First-principles data

the gas-phase reaction SbH → Sb + H by a collision-limit estimate on ωB97M-V//PBE0-D3(BJ) (remark: not checked against measurements) => upper bound on log10(k∞/s⁻¹) at 200 °C -12.3, upper bound on log10(k∞/s⁻¹) at 300 °C -7.5, upper bound on log10(k∞/s⁻¹) at 400 °C -4.2
dissociative (e,2e) reaction of gas-phase CF<sub>3</sub>SO<sub>3</sub>H leading to atomic H and rearranged CF<sub>3</sub>SO<sub>3</sub>⁺, parent molecule: trifluoromethanesulfonic acid by CCSD(T)//ωB97X-D3(BJ) (remark: not checked against measurements) => thermodynamic energy threshold E<sub>thr</sub> at 0 K 13.17 eV
hydrogen-modified silicon (100) (starting surface: clean, p(2×2) asymmetric dimers, amount added: 13.5 atoms/nm²), recoil ejection of SiH3 from the surface, individual trajectory after a 3.858 eV surface-normal kick toward the vacuum on SiH<sub>3</sub> as a whole, linked to the slab by 1 Si–Si bond, its Si located 0.90 Å below the uppermost atom, 1.18 nm² cell at 0 K by r²SCAN molecular dynamics => potential energy gained by the system at time 10.62 fs 0.65 eV, potential energy gained by the system at time 23.44 fs 1.56 eV, potential energy gained by the system at time 38.84 fs 2.31 eV, potential energy gained by the system at time 63.04 fs 3.03 eV, potential energy gained by the system at time 96.04 fs 3.39 eV
freestanding (-101)-oriented monoclinic HfO<sub>2</sub> (P21/c) thin film with a thickness of 8 cation layers, biaxially strained by -3%, no adsorbates by r²SCAN+rVV10 (remark: this method missed its lab check) => surface relaxation of the metal-layer spacing d_1,2 compared with the bulk crystal (first layer outermost, mean of both surfaces) -7.0 %, surface relaxation of the metal-layer spacing d_2,3 compared with the bulk crystal (first layer outermost, mean of both surfaces) 1.0 %, surface relaxation of the metal-layer spacing d_3,4 compared with the bulk crystal (first layer outermost, mean of both surfaces) 1.1 %, surface relaxation of the metal-layer spacing d_4,5 compared with the bulk crystal (first layer outermost, mean of both surfaces) -0.6 %
gaseous Sb(SiMe3), name: (trimethylsilyl)antimony by CCSD(T)//ωB97X-D3(BJ) (remark: not checked against measurements) => vertical ionisation energy (VIE) 7.96 eV, AIE (cation rearranges) 7.77 eV, vertical electron affinity (VEA) 1.37 eV, EA_ad 1.51 eV, VDE of the anion 1.61 eV
CH<sub>2</sub>OH* → CH<sub>2</sub>* + OH* on the Si-terminated (10-11) surface of hexagonal MoSi<sub>2</sub> by harmonic transition-state theory on r²SCAN+rVV10//rev-vdW-DF2 (remark: the same calculation in rev-vdW-DF2 missed its lab check on barriers; the surface itself rearranges) => log10 of the forward rate constant in s⁻¹ at 200 °C 5.2, log10 of the forward rate constant in s⁻¹ at 300 °C 6.7, log10 of the forward rate constant in s⁻¹ at 400 °C 7.7
Ru (0001), bare, reaction Et2S2 → C2H5S* + C2H5S* (Et2S2 = diethyl disulfide), in-plane cell area 1.01 nm², pressure of the gas 10 Pa by transition-state theory on r²SCAN+rVV10 (remark: this method missed its lab check on sticking probabilities; an upper limit; no saddle was found) => log10(r<sub>net</sub> / s⁻¹) per site at 150 °C, competing reactions neglected 4.4, log10(r<sub>net</sub> / s⁻¹) per site at 250 °C, competing reactions neglected 4.3, log10(r<sub>net</sub> / s⁻¹) per site at 350 °C, competing reactions neglected 4.3, log10(r<sub>net</sub> / s⁻¹) per site at 450 °C, competing reactions neglected 4.2
amorphous InGaZnO4 of low density (5.24 g/cm³), Ga atom (bonded to 4 O; 3.95 Å from the defect) at interstitial H (charge +1; as a hydroxyl; nearest metals Zn at 2.4 Å, In at 2.6 Å, In at 2.9 Å, In at 3.1 Å and Ga at 3.2 Å) by HSE06 on r²SCAN geometries (remark: such values missed their lab check; a learned potential made the glass) => quadrupole interaction constant C_Q of the ⁷¹Ga nucleus 19.6 MHz
HfZrO4 (space group Pc), Ti on Hf's site, polar orthorhombic phase, Hf and Zr in alternate (001) planes, charge -1, spin 1/2, about C1 symmetry, nucleus: Ti with 7 O at 2.03 to 2.42 Å, part of the defect and with the most spin by PBEsol on HSE06 geometries (remark: transition-metal guests' couplings missed their lab check; the orbital term is left out, and may be large) => A<sub>dip</sub>(⁴⁷Ti) (A∥ = A<sub>iso</sub> + 2A_dip) 15.5 MHz
ZnMe2 adsorbed on hydroxylated bixbyite In2O3(111), with 3.4 bridging OH per nm², molecular adsorbate, areal density 0.56 nm⁻² by r²SCAN+rVV10 (remark: at best metastable, as a reacted form is lower in r2SCAN+rVV10) => energy cost of deforming the surface to its adsorbed geometry 0.09 eV, adsorbate contribution to the deformation energy 0.32 eV, interaction term of the adsorption energy, with adsorbate and surface in their deformed geometries -1.47 eV, non-local van der Waals contribution to the adsorption energy -0.36 eV
gas-phase ligand exchange MoH2Cp2 + AlCl3 → MoH2CpCl + AlCpCl2 by transition-state theory with Eckart tunneling on ωB97M-V//ωB97X-D3(BJ) (remark: not checked against measurements; the pair may be trapped as a complex) => log10(k<sub>∞</sub>/k<sub>coll</sub>) at 100 °C -22.6, log10(k<sub>∞</sub>/k<sub>coll</sub>) at 200 °C -17.4, log10(k<sub>∞</sub>/k<sub>coll</sub>) at 300 °C -14.4, log10(k<sub>∞</sub>/k<sub>coll</sub>) at 400 °C -12.9
the aqueous cleavage of the Si-N bond of Si(NHSiH3)2F-NHSiH3 (a cluster model of silicon nitride) by water (helped by H3PO4), 3 further explicit waters, etchant at 1 mol/L, associative path by LC-ωPBE-D3(BJ)/SMD//B3LYP-D4 (remark: this method missed its lab check; the vibrations don't confirm a saddle) => G(TS1) − G(separated reactants) for Si–O formation at 25 °C 40.7 kJ mol⁻¹
vapor-phase conversion of SiH<sub>2</sub>I<sub>2</sub> and AlH<sub>3</sub> into SiH<sub>3</sub>I and AlH<sub>2</sub>I by exchange of ligands by ωB97M-V//ωB97X-D3(BJ) (remark: not checked against measurements) => enthalpy barrier at 298 K with respect to the free reactants on the singlet potential energy surface 2.8 kJ mol⁻¹
second transition state in the aqueous cleavage of the Si-N bond of Si(NH2)2-NH in the ring Si(NH2)2NH(SiH2NH) (a cluster model of silicon nitride) by HF with H3O⁺, 3 further explicit waters, etchant at 1 mol/L, its parts already together, associative path; at this point: H transfer by B3LYP-D4/C-PCM => distance between the central Si and the leaving N 1.822 angstrom, magnitude of the imaginary vibrational frequency 346 cm⁻¹
pristine TiN(100), reaction [C2H3O2]* + Ru(dmbd)(CO)3 → [C2H3O2]Ru(dmbd)(CO)2* + CO (Ru(dmbd)(CO)3 = tricarbonyl(2,3-dimethylbutadiene)ruthenium) at a full inhibitor layer of acetic acid (bound by AcOH → C2H3O2* + ½ H2; 5.6 per nm²), in-plane cell area 1.78 nm² by optB88-vdW//r²SCAN+rVV10 (remark: not checked against measurements; from a constrained structure, not a true saddle) => TS energy relative to separated reactants 3.69 eV
wurtzite AlN with In on 16.7% of the cation sites, (0001) film at -1% biaxial strain, one quasi-random Al40In8N48 cell, single domain by r2SCAN (remark: not checked against measurements) => C<sub>11</sub> 380 GPa, C<sub>12</sub> 146 GPa, C<sub>13</sub> 106 GPa, C<sub>33</sub> 384 GPa, C<sub>44</sub> 102 GPa
polar orthorhombic (Pca21) ZrO<sub>2</sub> with Y on 6.25% of the cation sites and Nb on 6.25% of the cation sites, coherently strained (001) film, +2% biaxial, disorder represented by one Zr<sub>28</sub>Y<sub>2</sub>Nb<sub>2</sub>O<sub>64</sub> quasirandom cell, single ferroelectric domain, 1-axis long, 3-axis parallel to the fluorite-referenced polarization by r2SCAN (remark: not checked against measurements) => C<sub>11</sub> 154 GPa, C<sub>22</sub> 330 GPa, C<sub>33</sub> 333 GPa, C<sub>23</sub> 95 GPa, C<sub>13</sub> 36 GPa, C<sub>12</sub> 28 GPa
surface reaction Al(CH<sub>3</sub>CH(CH<sub>2</sub>)CH<sub>3</sub>)Cl(ads) → AlCl(ads) + CH<sub>3</sub>CH(CH<sub>2</sub>)CH<sub>3</sub>(ads) on aluminum-terminated Al<sub>3</sub>Ti(110) by optB88-vdW//rev-vdW-DF2 (remark: the same calculation in rev-vdW-DF2 missed its lab check; the top lies below the separated reactants or products) => transition-state energy relative to the adsorbed reactant 0.42 eV
layer-ordered Sc-substituted AlN (layered hexagonal, no buckling allowed, 41.7 cation% Sc in total, all in alternate basal planes), supercell of Al<sub>28</sub>Sc<sub>20</sub>N<sub>48</sub>, σ<sub>ij</sub> = 0 for all components by PBEsol (remark: not checked against measurements) => energy difference from the wurtzite phase, E − E<sub>wurtzite</sub> 42.1 meV per formula unit
gas-phase electron-impact dissociative ionization e + Mo(CO)(PH<sub>3</sub>) → Mo(CO)⁺ + PH<sub>3</sub> + 2e by ωB97M-V//ωB97X-D3(BJ) (remark: not checked against measurements; a ground state's spin is unsure; the neutral has a lower form) => thermodynamic energy threshold E<sub>thr</sub> at 0 K 7.15 eV
8-formula-unit CaTiO<sub>3</sub> perovskite supercell with 4 Hf substituted for Ti, one SQS realization, zero-stress geometry, s.g. P1, a ≤ b ≤ c in pseudocubic notation by LDA (remark: not checked against measurements) => length of lattice vector a 3.852 angstrom, cell parameter along the b axis 3.858 angstrom, lattice parameter c 3.870 angstrom, cell volume per formula unit 57.48 Å3, mean octahedron–anion–octahedron bond angle 148.3 degrees, maximum absolute deviation of the lattice angles α, β, γ from 90° 1.8 degrees
W solute atom at the [1-10]-axis Σ11 symmetric tilt CSL boundary on the (113) plane of fcc Rh, solute coverage of one atom per 0.84 nm² by PBEsol (remark: the same calculation in r2SCAN missed its lab check) => minimum segregation energy over all sites, relative to a substitutional site in bulk Rh (negative if bound) -0.01 eV
reaction of MoBr* with H* forming Mo* and HBr* on Mo(110) by optB88-vdW//rev-vdW-DF2 (remark: the same calculation in rev-vdW-DF2 missed its lab check; only an estimate, as no saddle converged; the top lies below the separated reactants or products) => E<sub>act</sub> vs. separately adsorbed reactants 1.85 eV
CH<sub>3</sub>CC surface species on a NiSi<sub>2</sub>(111) slab with silicon termination by rev-vdW-DF2 => minimum adsorbate–surface C–Si distance 1.84 angstrom, minimum adsorbate–surface C–Ni distance 2.02 angstrom, longest C-C bond length in the adsorbate 1.49 angstrom, length of the C–H bond in the adsorbed state 1.10 angstrom